Simulation summary

At the ωB97M-V without VV10//ωB97X-D3(BJ) level, gaseous TeMe(NiPr2) (name: (diisopropylamido)(methyl)tellurium) shows a dipole moment of 0.80 D.
At the rev-vdW-DF2 level, gaseous Ti(C9H19O4Si2)2(OSiMe3)2 (C9H19O4Si2 has SMILES C[Si](C)(C)OC(=O)C=C([O-])O[Si](C)(C)C) (from the crystal with space group C2/c, 2 formula units per primitive cell, hypothetical packing copied from the Zr analogue) shows a dipole moment of 0.52 D, a lowest harmonic wavenumber of 20 cm-1 and a mean Ti-O bond length of 1.971 Å.